DFT results

When GeSi7 (P3m1) is calculated with r2SCAN, the lattice constant a is 3.855 Å, the lattice constant c is 12.67 Å, the density is 2.741 g/cm³ and the mean distance to the nearest neighbour is 2.361 Å.

When H3LuO3 (P6_3) is calculated with HSE06@PBE, the calculated band gap is 5.80 eV.

We ran PBE on CGe5Si4Sn2 (Cm) and found that its volume is 22.0 Å³/atom.

When C2O6Sn (C222) (at 2.5 GPa) is calculated with r2SCAN, the density is 4.364 g/cm³, the mean distance to the nearest neighbour is 1.444 Å and the mean distance from the C site to its 4 nearest neighbours is 1.385 Å.

We ran PBEsol on CCrNbSi (R3m) and found that its lattice constant a is 2.969 Å, its lattice constant c is 19.16 Å, its density is 6.300 g/cm³, its mean distance to the nearest neighbour is 2.163 Å, its shortest distance from Cr to its first shell of neighbours is 1.944 Å and its longest distance from Cr to its first shell of neighbours is 1.944 Å.

When metallic rhodium is calculated with optB88-vdW, the density of states within about 0.2 eV of the Fermi level is 1.393 states/eV per atom, the mean Fermi velocity is 5.815 10⁵ m/s, the shear modulus (Hill average) is 145.8 GPa, the Young's modulus (Hill average) is 366.7 GPa, the elastic constant C11 is 398.4 GPa and the elastic constant C12 is 178.0 GPa. As measured, Rh (Fm-3m) has a shear modulus of 149.19 GPa (298 K, average of experimental values), a Young's modulus of 379 GPa (fcc), a C11 of 413 GPa (single crystal) and a C12 of 194 GPa (fcc, 300 K).

We ran GLLB-SC on zirconium platinum germanide (ZrPtGe) (F-43m) and found that its hole mass (harmonic mean over directions) is 0.374 m_e.

When Ta2Nb4AsP5 (Imm2) is calculated with PET-OMAD-S (machine-learned potential), the volume is 15.8 Å³/atom.

We ran PBE on Li2SiO3 (Cmc21) (remark: doubtful: it includes the strain energy of another functional's geometry) and found that its formation energy is -2.52 eV/atom. In the lab, it shows a formation enthalpy of -1649.5 kJ/mol (orthorhombic, 298.15 K).

When PbI2 (Cmce) is calculated with rev-vdW-DF2, the density is 5.912 g/cm³, the mean distance to the nearest neighbour is 3.239 Å, the lattice constant a is 4.601 Å, the lattice constant b is 7.793 Å, the lattice constant c is 14.45 Å and the mean distance from the I site to its 3 nearest neighbours is 3.244 Å. Experimentally, PbI2 (P-3m1) has a density of 6.2 g/cm³ (300 K).

When Ge5Si9 (R3m) (-3% equibiaxial strain in (0001)) is calculated with MACE-MPA-0 (machine-learned potential), the energy relative to the unstrained cell is 23.22 meV/atom and the mean in-plane stress, positive in tension is -6.034 GPa.

We ran r2SCAN on GeSi3Ti4 (C2/m) (remark: doubtful: it includes the strain energy of another functional's geometry) and found that its formation energy is -0.51 eV/atom.

We ran GFN1-xTB (tight binding) on gallium indium arsenide (Ga3InAs4) (P-43m) and found that its bulk modulus is 61 GPa.

When bismuth nickel gallium oxide (BiNi2GaO6) (R3) is calculated with PBE+U, the net magnetic moment is 0.00 μB/atom.

We ran PET-OMAD-S (machine-learned potential) on cesium lithium sulfide (CsLi3S2) (P-3m1) (+2% equibiaxial strain in (0001)) and found that its volume is 31.4 Å³/atom.

When magnesium zinc oxide (MgZnO2) (Cm) (uniaxially strained by +4.5% along [001], zero transverse strain) is calculated with PW91, the mean electron effective mass is 0.25 m_e.

When vanadium iron nitride (VFe3N) (P4/mmm) (-0.5% equibiaxial strain in (110)) is calculated with r2SCAN (remark: doubtful), the calculated band gap is 0.00 eV.

When α′-Ag3In (Pm-3m) is calculated with r2SCAN, the density of states within about 0.2 eV of the Fermi level is 0.284 states/eV per atom.

When AsGa2InSb2 (I-4m2) (ε_[100] = +1%, uniaxial) is calculated with LDA, the energy relative to the unstrained cell is 0.644 meV/atom and the uniaxial stress, positive in tension is 0.767 GPa.

We ran RPBE on nickel gallium arsenide (Ni2GaAs) (Pmc2_1) (-1% equibiaxial strain in (001)) and found that its density of states within about 0.2 eV of the Fermi level is 0.337 states/eV per atom.

When C54 titanium disilicide (Fddd) is calculated with PBE, the longest distance from Ti to its first shell of neighbours is 2.785 Å.

When β-MgPd3 is calculated with PBE, the Poisson's ratio (Hill average) is 0.362, the longitudinal speed of sound in a polycrystal is 4.475 km/s, the transverse speed of sound in a polycrystal is 2.079 km/s and the elastic Debye temperature is 278.9 K.

We ran PBE+D2 on wurtzite AlAs (P63mc) (-3% biaxial strain in the (0001) plane) and found that its calculated smallest direct gap is 2.041 eV. Experiment gives unstrained AlAs (F-43m) a smallest direct gap of 3.13 eV (Gamma-Gamma).

We ran PBE0@PBE on CdO6PbTe2 (Pm) and found that its calculated smallest direct gap is 3.369 eV.